Simulation summary

| Compound | Space group | System | Method | Fraction of antisite defects at 1000 K (ML potential cluster expansion) [%] | Ordering energy ΔE_ord (CE trained on ML potential energies) [meV per atom] |
|---|---|---|---|---|---|
| KNa8V3O3S9 | P21 | pair: K Na | PET-OMATPES, in a cluster expansion on structures that the potential relaxed and DFT didn't | 88.9 | -1 |